CoCu2Ni2 (C2); SOGGA; density of states within about 0.4 eV of the Fermi level: 1.083 states/eV per atom; spin polarisation near the Fermi level: -55.55 %; largest spin moment on one atom: 1.699 μB
ordered Sr0.5Ca0.5F (R-3m), oxygen on the fluorine site, 6.25% O; OFR2 (remark: doubtful: the average over energy may be far from the value at the Fermi level itself, and can even change the other way); density of states within about 0.4 eV of the Fermi level: 0.283 states/eV per atom
AlAuNiZr (P-6m2), neutral gold vacancy, 32-atom cell; OFR2; density of states within about 0.4 eV of the Fermi level: 0.536 states/eV per atom
Al3IrY2 (P63/mmc), lanthanum on the yttrium site, 1 in 12; HSE; density of states within about 0.4 eV of the Fermi level: 0.299 states/eV per atom
BaMg4Ge3 (P4/mmm), neutral Ge interstitial, 32-atom cell; r2SCAN+SOC; density of states within about 0.4 eV of the Fermi level: 0.185 states/eV per atom
ordered Ga0.75Al0.25Sb (I222); AM05; density of states within about 0.4 eV of the Fermi level: 0.378 states/eV per atom
ClGa4La3 (I4/mcm), indium on the gallium site, 1 in 16; AM05; density of states within about 0.4 eV of the Fermi level: 0.418 states/eV per atom
Ta5Ti5W2 (C2/m), neutral tungsten antisite on the tantalum site (site 3 of 3), 36-atom cell; rev-vdW-DF2; density of states within about 0.4 eV of the Fermi level: 1.363 states/eV per atom
C6Cr23 (Fm-3m), tungsten on the chromium site (12-fold site), 1 in 23; GGA-PBEsol; density of states within about 0.4 eV of the Fermi level: 0.842 states/eV per atom
Nb3Ru (Pm-3n), neutral C interstitial, 32-atom cell; r2SCAN+SOC; density of states within about 0.4 eV of the Fermi level: 0.689 states/eV per atom
blue gold (AuIn2); MS0 (remark: doubtful); density of states within about 0.4 eV of the Fermi level: 0.297 states/eV per atom
La8P3Se5 (R-3m); r2SCAN+rVV10; density of states within about 0.4 eV of the Fermi level: 0.422 states/eV per atom
LaRh2Si2 (Fmmm); r²SCAN; density of states within about 0.4 eV of the Fermi level: 0.502 states/eV per atom
CrRh2Sn (I4/mmm); LDA+SOC; density of states within about 0.4 eV of the Fermi level: 0.650 states/eV per atom; largest spin moment on one atom: 2.540 μB; largest orbital moment on one atom, in size: 0.001 μB
Al2AsInN2 (Cm), phosphorus on the nitrogen site (site 1 of 4), 1 in 12; optB88-vdW; density of states within about 0.4 eV of the Fermi level: 0.051 states/eV per atom
AsNbSc (P4/nmm), tantalum on the niobium site, 1 in 8; r²SCAN; density of states within about 0.4 eV of the Fermi level: 0.591 states/eV per atom
B19 NbPt; GGA-PBEsol; density of states within about 0.4 eV of the Fermi level: 0.802 states/eV per atom
Al3CuIr4 (Fmmm); r2SCAN-L (remark: doubtful); density of states within about 0.4 eV of the Fermi level: 0.380 states/eV per atom
Au12MgPd3 (P4/mmm), platinum on the palladium site (site 2 of 2), 1 in 6; r2SCAN+SOC; density of states within about 0.4 eV of the Fermi level: 0.322 states/eV per atom
Mo3S4Se4Ti (P3m1), bromine on the sulfur site (site 1 of 4), 1 in 16; r2SCAN+D3(BJ); density of states within about 0.4 eV of the Fermi level: 0.246 states/eV per atom
AuV2 (Fmmm); TM; density of states within about 0.4 eV of the Fermi level: 0.872 states/eV per atom
Ni3RuSi5V3 (R3m), niobium on the vanadium site (site 2 of 3), 1 in 9; r²SCAN; density of states within about 0.4 eV of the Fermi level: 0.453 states/eV per atom; spin polarisation near the Fermi level: 4.04 %; net spin moment of the cell: 6.171 μB; largest spin moment on one atom: 1.000 μB
Au3Mn (Fmmm), neutral manganese antisite on the gold site (site 1 of 3), 32-atom cell; GGA-PBEsol; density of states within about 0.4 eV of the Fermi level: 0.446 states/eV per atom; spin polarisation near the Fermi level: -4.31 %; net spin moment of the cell: 3.834 μB; largest spin moment on one atom: 4.175 μB
dinickel germanide (P63/mmc); LDA; density of states within about 0.4 eV of the Fermi level: 0.550 states/eV per atom
BaCu (R-3m); WC (remark: doubtful: the average over energy may be far from the value at the Fermi level itself, and can even change the other way); density of states within about 0.4 eV of the Fermi level: 0.656 states/eV per atom
Au8Ga2Sb (P-1), neutral gallium antisite on the gold site (11-fold site), 33-atom cell; HSE; density of states within about 0.4 eV of the Fermi level: 0.246 states/eV per atom
Fe4S4SeTe3 (Cm); GGA-PBEsol; density of states within about 0.4 eV of the Fermi level: 0.582 states/eV per atom; energy of mixing from FeSeS and FeTeS in the P2/m structure: 13.80 meV/atom
FeLaRuSi2 (I-4m2); r²SCAN; density of states within about 0.4 eV of the Fermi level: 0.604 states/eV per atom
SnGe11 (P1); GGA-PBEsol; density of states within about 0.4 eV of the Fermi level: 0.053 states/eV per atom
nickel disilicide (I4/mmm), gold on the nickel site, under -0.75% of biaxial strain in the (001) plane, 12.5% Au; GGA-PBEsol; density of states within about 0.4 eV of the Fermi level: 0.314 states/eV per atom
Se8Ta3W, nanosheet; MS-PBEl; density of states within about 0.4 eV of the Fermi level: 0.449 states/eV per atom
Ga4PdSc5 (P4/mmm), neutral gallium vacancy (8-fold site), 40-atom cell; GGA-PBEsol; density of states within about 0.4 eV of the Fermi level: 0.594 states/eV per atom